crystal & space group & case & functional & result \\
\hline
Ti2V4MoWSi4 & Cm & - & DFT (PBEsol) & bulk elastic modulus 191 GPa \\
Cr3MoB4 & Cm & - & DFT (PBEsol) & V/N 8.7 Å^3/atom \\
PdZr2Sb3 & P-4m2 & neutral Zr-on-Sb antisite defect (5-fold site), 24-atom supercell & DFT (LDA) & near-Fermi-level density of states (DOS, window half-width ≈ 0.4 eV) 0.655 states/eV per atom \\
HfSbSe4 & C2/m & sheet, 2 layers & r2SCAN+D3(BJ) & average nearest-neighbor distance 2.690 Å; vertical distance between the top and bottom atoms 9.368 Å; average layer spacing d_avg 6.189 Å \\